First-principles data

At the HSE06 level, BaSrNi2Ru2Ge4 (C222) (on the lattice of BaCaNi2Ru2Ge4) shows a density of states within about 0.2 eV of the Fermi level of 0.267 states/eV per atom. According to OFR2, Pb2Ru (I4/mcm, tetragonal) has a density of states within about 0.2 eV of the Fermi level of 0.854 states/eV per atom.